HSEsol predicts that Sb substituting for S (site 1 of 3) in Pt3TeS3Se2 (P3m1) (1 in 12) has a density of states N(E) averaged over approximately E$_F$ ± 0.4 eV of 0.138 states/eV per atom.

evGW0@r²SCAN gives SnGe$_3$S$_2$Te$_2$ (Cm, no. 8) a calculated E$_{gap}$ of 0.4 eV.

DFT-LDA predicts that Bi$_{\mathrm{Nb}}$ in palmierite-type Ba$_3$Nb$_2$O$_8$ (R$\bar{3}$m, no. 166) (1/4 substitution) has a calculated largest eigenvalue gap in the neighborhood of the Fermi level of 2.323 eV and a calculated E$_{gap}$ (HOMO-LUMO) of 2.323 eV.

TM gives a neutral Si vacancy (site 1 of 3) in Ca2TiPt3Si4 (P-4m2) (40-atom cell, from the pure elements) (remark: doubtful: it includes the strain energy of another functional's geometry) an E$_{form}$ of 1.7 eV.

r2SCAN meta-GGA predicts that a neutral Ta vacancy (site 2 of 2) in VTaNbC3 (P3m1) (48-atom cell) has a mean outward relaxation of the nearest neighbours around the defect of 0.048 Å and a largest host-atom relaxation distance of 0.121 Å.

HSE06 hybrid DFT gives Ge$_{\mathrm{As}}$ (site 1 of 2) in Al$_3$PAs$_2$ (P6$_3$mc, no. 186) (1/16 substitution) (remark: doubtful: it includes the strain energy of another functional's geometry) a ΔE$_{sub}$ of 2.3 eV.

r2SCAN meta-GGA predicts that the (11$\bar{2}$0) surface plane of TlCdSbCl$_6$ (P312, no. 149) (13.7 Å thick film) has a mean NN distance of 2.572 Å, a separation of the film's two opposite outermost atomic planes of 12.51 Å and a minimum nearest-neighbour distance of 2.407 Å.

GGA-PBEsol predicts that Ba$_8$Sb$_5$Te (I$\bar{4}$, no. 82) has a density of states N(E) averaged over approximately E$_F$ ± 0.4 eV of 0.721 states/eV per atom.

HSE06 hybrid DFT gives a neutral Se vacancy (site 1 of 2) in La8GeSe4S3 (R-3m) (32-atom cell) a density of states N(E) averaged over approximately E$_F$ ± 0.4 eV of 0.417 states/eV per atom.

HISS+SOC predicts that the (11$\bar{2}$0) surface plane of In$_4$AlN$_3$P$_2$ (R3m, no. 160) (3.7 Å thick film) has a calculated E$_g$ (direct) of 2.910 eV.

r²SCAN+rVV10 gives Co$_2$AgCu$_3$ (P3m1, no. 156) a density of states N(E) averaged over approximately E$_F$ ± 0.4 eV of 0.457 states/eV per atom, a spin polarization ratio near the Fermi energy of -37.34 % and a maximum spin magnetic moment on a single atom of 1.931 Bohr magnetons.

GGA-PBEsol gives Ta$_2$Nb$_5$Co$_6$ (R$\bar{3}$m, no. 166) a bulk elastic modulus of 237 GPa.

optB88-vdW gives Ti4VC2N3 (R3m) a density of states N(E) averaged over approximately E$_F$ ± 0.4 eV of 0.410 states/eV per atom.

GGA-PBEsol gives the (100) surface plane of NbRhNi (Amm2, no. 38) (5.8 Å thick film) a density of states N(E) averaged over approximately E$_F$ ± 0.2 eV of 0.741 states/eV per atom.

HSE03+SOC predicts that Sr$_3$CaZr$_4$N$_8$ (C2/m, no. 12) (remark: doubtful: the cell and its end members may not have kept one structure) has an excess enthalpy over a mechanical mixture of Imma CaZrN$_2$ and Imma SrZrN$_2$ of 35.65 meV atom⁻¹.

r²SCAN+SOC predicts that TaSn$_2$ (P3$_1$12, no. 151) has a density of states N(E) averaged over approximately E$_F$ ± 0.4 eV of 0.395 states/eV per atom.

r²SCAN+D4 predicts that Ag$_{\mathrm{Sr}}$ (6-fold site) in Sr$_3$SiO$_5$ (P4/ncc, no. 130) (1/12 substitution) has a ΔE$_{sub}$ of 6.6 eV.

r²SCAN+rVV10 gives Y$_4$Ni$_6$TlInGe$_8$ (I$\bar{4}$2m, no. 121) a density of states N(E) averaged over approximately E$_F$ ± 0.4 eV of 0.357 states/eV per atom and an excess enthalpy over a mechanical mixture of P$\bar{4}$m2 Y$_2$Ni$_3$TlGe$_4$ and P$\bar{4}$m2 Y$_2$Ni$_3$InGe$_4$ of 0.263 meV atom⁻¹.

r2SCAN meta-GGA predicts that Ge$_{\mathrm{Al}}$ in RuAl$_2$ (I4/mmm, no. 139) (1/32 substitution) has a cell parameter a of 3.128 Å, a lattice parameter c of 8.420 Å, an avg. dopant–NN distance (14 neighbors) of 2.804 Å and a per-atom volume change ΔV/V$_0$ of 0.084 %.

HSE06 hybrid DFT predicts that Bi$_{\mathrm{Ca}}$ in CaLaCuSSe$_2$ (Cmcm, no. 63) (1/6 substitution) has a calculated largest eigenvalue gap in the neighborhood of the Fermi level of 1.227 eV and a calculated E$_{gap}$ (HOMO-LUMO) of 0.000 eV.

HSE06 hybrid DFT predicts that Al$_{\mathrm{Ga}}$ in BaPd$_3$Ga$_4$ (P4/mmm, no. 123) (1/16 substitution) has a ΔE$_{sub}$ of -0.2 eV.

r²SCAN+rVV10 predicts that MgGa$_2$Te$_4$ (I$\bar{4}$2m, no. 121) (remark: doubtful: it includes the strain energy of another functional's geometry) has a formation enthalpy of -0.5 eV per atom.

r2SCAN meta-GGA gives RhIn$_2$ (Fm$\bar{3}$m, no. 225) a mean atomic volume of 21 Å³ per atom.

HSE06 hybrid DFT predicts that the (10$\bar{1}$0) surface plane of NaTl$_2$CrCl$_6$ (P$\bar{3}$m1, no. 164) (17.9 Å thick film) has a net spin moment of 0.3 μB/atom.

r2SCAN meta-GGA predicts that the (100) surface plane of LaFeSi$_3$ (I4mm, no. 107) (8.3 Å thick film) has a density of states N(E) averaged over approximately E$_F$ ± 0.2 eV of 0.589 states/eV per atom.

GGA-PBEsol gives In$_{\mathrm{Cr}}$ in hexagonal Cr$_2$N (1/18 substitution) a density of states N(E) averaged over approximately E$_F$ ± 0.4 eV of 1.022 states/eV per atom.

HSE06 hybrid DFT gives the (100) surface plane of Co$_2$NiAgAl$_4$ (Cmmm, no. 65) (12.1 Å thick film) a density of states N(E) averaged over approximately E$_F$ ± 0.2 eV of 0.257 states/eV per atom.

r²SCAN+rVV10 gives MgScZn$_3$ (Cmcm, no. 63) a calculated E$_{gap}$ of 0.0 eV.

r2SCAN meta-GGA predicts that Au$_{\mathrm{Pt}}$ (next to 12 Pt) in Pt$_7$Cu (Fm$\bar{3}$m, no. 225) (1/28 substitution) has a ΔE$_{sub}$ of 0.5 eV.

HSE06 hybrid DFT predicts that the (010) surface plane of AgCu$_2$AuSn$_2$ (Cmcm, no. 63) (6.3 Å thick film) (remark: doubtful: it includes the strain energy of another functional's geometry) has a surface energy per unit area of 0.5 J/m2.

vdW-DF2 predicts that ScZrIn (I4mm, no. 107) has a density of states N(E) averaged over approximately E$_F$ ± 0.2 eV of 0.721 states/eV per atom and a Fermi-surface average of v$_F$ of 3.435 10⁵ m/s.

HSE06 hybrid DFT predicts that Si$_{\mathrm{Bi}}$ in Sc$_4$BBi$_2$ (I4/mmm, no. 139) (1/10 substitution) has a ΔE$_{sub}$ of 0.3 eV.